Calculated properties

DFT (r2SCAN) run on HgZn₃Se₄ (#215) finished: magnetic moment per atom = 0.00 μ_B/atom
hybrid DFT (HSE06) run on CaHgO₂ (#166) finished: magnetic moment per atom = 0.00 μ_B/atom
DFT (r2SCAN) run on La₂GeMoO₈ (#82) finished: magnetic moment per atom = 0.00 μ_B/atom
r²SCAN+rVV10 run on BaHg₂Bi (#225) finished: magnetic moment per atom = 0.00 μ_B/atom
DFT (r2SCAN) run on Ca₂PbMoO₆ (#4) finished: magnetic moment per atom = 0.00 μ_B/atom
r²SCAN+rVV10 run on K2NiF6 (Fm-3m) finished: magnetic moment per atom = 0.00 μ_B/atom
DFT (r2SCAN) run on α′-gallium(III) sulfide (#9) finished: magnetic moment per atom = 0.00 μ_B/atom
DFT-PBEsol run on Nb₂CuC MAX phase finished: magnetic moment per atom = 0.00 μ_B/atom